DFT results

At the DFT-LDA level, MnAlSi(010) surface in Pnma, No. 62 (9.1 Å thick film) shows a largest spin moment on one atom of 3.324 μB.
According to r2SCAN meta-GGA, the (110) surface of Ba2HoNbO6 in Fm-3m (5.9 Å film) has a surface energy of 1.3 J/m2.
At the GW (G₀W₀@r2SCAN) level, the S_Se defect (next to 1 Cr, 3 Na and 2 Sc) in Na2ScCrSe4 in P2/m, No. 10 (substituted fraction x = 1/16) shows a calculated widest gap near the Fermi level of 2.026 eV and a calculated gap between filled and empty levels of 2.026 eV.
According to r2SCAN meta-GGA, LaPd4Sn2 in I4/mcm, No. 140 has a formation energy of -0.8 eV/atom.
According to DFT-LDA, TiCuSb(001) surface in I4/mmm, No. 139 (13.4 Å thick film) (remark: doubtful: it includes the strain energy of another functional's geometry) has a surface energy of 1.0 J/m2.
According to optB88-vdW, BaSrNH in Cm, No. 8 (remark: doubtful: it includes the strain energy of another functional's geometry) has an energy of mixing from Ba2NH and Sr2NH in the P-3m1 structure of 6.248 meV/atom.
According to MACE-MPA-0 (machine-learned potential), the Ga_Ge defect (next to 2 Ge and 2 Si) in Sn2Ge3Si7 in Cm, No. 8 (substituted fraction x = 1/9) has a substitution energy of 0.1 eV.
At the GGA-PBEsol level, SrCa4O5 in C2/m shows a hole mass (harmonic mean over directions) of 0.825 m_e, a shear modulus (Hill average) of 73.68 GPa, a Young's modulus (Hill average) of 180.4 GPa, a Poisson's ratio (Hill average) of 0.224 and a longitudinal speed of sound in a polycrystal of 7.354 km/s.
According to SevenNet-0 (machine-learned potential), Ba2SrSb2 in P-3m1, No. 164 has a shear modulus (Hill average) of 6.09 GPa, a Young's modulus (Hill average) of 16.81 GPa, an elastic constant C11 of 31.47 GPa, an elastic constant C12 of 21.43 GPa, an elastic constant C13 of 18.02 GPa and an elastic constant C33 of 32.59 GPa.
According to r2SCAN meta-GGA, the Sb_Se defect (site 1 of 3) in Be2Zn5S4Se3 in R3m, No. 160 (substituted fraction x = 1/9) has a substitution energy of 3.1 eV.
According to r2SCAN meta-GGA, the Ag_Pd defect (site 2 of 4) in Co3Pd2 in P3m1, No. 156 (x_Ag = 8.33%) has a density of states within about 0.4 eV of the Fermi level of 0.792 states/eV per atom, a spin polarisation near the Fermi level of -65.24 %, a net spin moment of the cell of 37.52 μB and a largest spin moment on one atom of 2.119 μB.
According to r2SCAN meta-GGA, Co5Pd2(001) surface in C2/m, No. 12 (15.1 Å thick film) has a mean distance to the nearest neighbour of 2.472 Å, a distance between the film's outermost nuclei of 14.02 Å and a shortest distance between two atoms of 2.418 Å.
According to r2SCAN meta-GGA, Fe6Al2GaB6 in C2/m, No. 12 has a density of states within about 0.4 eV of the Fermi level of 0.213 states/eV per atom, a spin polarisation near the Fermi level of 16.16 %, a largest spin moment on one atom of 1.625 μB and an energy of mixing from Fe2AlB2 and Fe2GaB2 in the Cmmm structure of -1.269 meV/atom.
According to r2SCAN meta-GGA, La6Co2Pd(11-20) surface in P-31m, No. 162 (13.9 Å thick film) has a work function of 2.6 eV.
According to r2SCAN+D3(BJ), WMo2Se3Te3 in Cm, No. 8 has a hole mass (harmonic mean over directions) of 1.097 m_e.
According to BEEF-vdW, the V_Y[0] defect (site 1 of 2) in Y2Cu2GeSn in P3m1, No. 156 (24-atom host supercell) has a density of states within about 0.4 eV of the Fermi level of 0.395 states/eV per atom.
At the PET-MAD-S 1.6 (machine-learned potential) level, a neutral Ge interstitial in Fr2GeP2 in Ibam (30-atom cell, from the pure elements) shows a formation energy of 1.5 eV.
According to HSE06 hybrid DFT, the B_i[0] defect in Ba2Cu4SnSb3 in P-4m2, No. 115 (30-atom host supercell) has a density of states within about 0.4 eV of the Fermi level of 0.266 states/eV per atom.
At the AM05 level, the V_Te[0] defect (site 3 of 4) in Zn3Al2Te6 in R3, No. 146 (33-site supercell, all Δμ = 0 relative to the elemental phases) (remark: doubtful: it includes the strain energy of another functional's geometry) shows a formation energy of 2.5 eV.
At the vdW-DF-cx level, a (11-20) film of KCuTe (about 11 Å thick (on the ordered crystal's own axes)) shows an ionization energy of 4.0 eV.
According to GGA-PBEsol, the Cd_Ga defect in Sc3GaCN in P-3m1, No. 164 (substituted fraction x = 1/6) has a density of states within about 0.4 eV of the Fermi level of 0.583 states/eV per atom.
According to r2SCAN+rVV10, HgPb2Br4 in C2/m, No. 12 has a hole mass (harmonic mean over directions) of 0.329 m_e.
According to HSE06 hybrid DFT, the S_As defect (next to 3 Al and 1 In) in In4Al3As7 in Imm2, No. 44 (substituted fraction x = 1/14) has a calculated widest gap near the Fermi level of 0.725 eV and a calculated gap between filled and empty levels of 0.000 eV.
At the rVV10 level, Sn4PtS3Se7 in Cm shows a shear modulus (Hill average) of 19.01 GPa, a Young's modulus (Hill average) of 48.67 GPa and a Poisson's ratio (Hill average) of 0.280.